Computed values

MS-PBEl predicts that Zr4N (zirconium nitride) (Cmmm) has a calculated bandgap of 0.00 eV.
PET-OMat-S (machine-learned potential) gives MoAlB4 (P6/mmm) (-2.4% uniaxial strain along [1-100], other dimensions held) a lowest zone-center optical phonon frequency (negative if imaginary) of 148.7 cm^-1.
DSH predicts that magnesium monoxide (MgO) (P4_2/mnm) has a calculated bandgap of 7.26 eV. As measured, MgO (Fm-3m) has a band gap of 7.8 eV (direct).
PBEsol predicts that Ba2SiGeO6 (P2_1) has a Hill-averaged shear modulus G_H of 27.51 GPa, a VRH-averaged elastic modulus E of 71.20 GPa, a highest zone-center phonon frequency of the computed cell of 984.1 cm^-1, a mixing energy relative to BaSiO3 and BaGeO3 in the P212121 structure of 3.824 meV/atom, a Voigt-Reuss-Hill Poisson ratio ν_VRH of 0.294 and a polycrystalline longitudinal elastic wave velocity v_l of 4.428 km s⁻¹.